{"compound": "Pd3Cu7", "space_group": "C2/m", "system": "+1.2% uniaxial strain along [001]", "method": "MACE-MPA-0 (machine-learned potential)", "atomic volume [Å3/atom]": 13.2}
{"compound": "Ce2O2Cl5", "space_group": "Cmmm", "method": "DFT-r2SCAN", "atomic volume [Å3/atom]": 27.1}
{"compound": "ScTi4Al5", "space_group": "P4/mmm", "method": "DFT-PBEsol", "atomic volume [Å3/atom]": 16.3}
{"compound": "CrPt2", "space_group": "Cmcm", "method": "DFT-r2SCAN", "atomic volume [Å3/atom]": 14.9}
{"compound": "TiAl3-type Pd3In", "system": "-3% uniaxial strain along [100]", "method": "DFT-r2SCAN", "atomic volume [Å3/atom]": 16.0}
{"compound": "NiAgCu2", "space_group": "P2/m", "system": "+2% biaxial strain in the (100) plane", "method": "SCAN", "atomic volume [Å3/atom]": 12.8}
{"compound": "Pd6SbTe2", "space_group": "I4mm", "system": "at 5 GPa", "method": "PET-OMat-S (machine-learned potential)", "atomic volume [Å3/atom]": 18.6}
{"compound": "Hf3Au5", "space_group": "P4/mmm", "method": "BEEF-vdW", "atomic volume [Å3/atom]": 19.2}
{"compound": "PtNi7Si8", "space_group": "Cm", "method": "DFT-r2SCAN", "atomic volume [Å3/atom]": 12.3}
{"compound": "Hf2Ir2Co2InPb", "space_group": "P-4m2", "method": "MS0", "atomic volume [Å3/atom]": 16.4}
{"compound": "C4H5N3Se", "space_group": "P-1", "system": "at 1.5 GPa", "method": "rVV10", "remark": "doubtful: the cell isn't fully relaxed", "atomic volume [Å3/atom]": 10.0}
{"compound": "Co3AuIn5Sn3", "space_group": "Cm", "method": "SevenNet-0 (machine-learned potential)", "atomic volume [Å3/atom]": 21.1}
{"compound": "In2GaBNP3", "space_group": "P1", "method": "SevenNet-0+D3(BJ) (machine-learned potential)", "atomic volume [Å3/atom]": 17.4}
{"compound": "WMo11", "space_group": "Immm", "method": "EAM (force field)", "atomic volume [Å3/atom]": 15.7}
{"compound": "Al2GeTe", "space_group": "I-42d", "system": "at 4 GPa", "method": "AM05", "atomic volume [Å3/atom]": 25.0}
{"compound": "C18H12N2Se2", "space_group": "P-1", "system": "at 2 GPa", "method": "rVV10", "atomic volume [Å3/atom]": 9.6}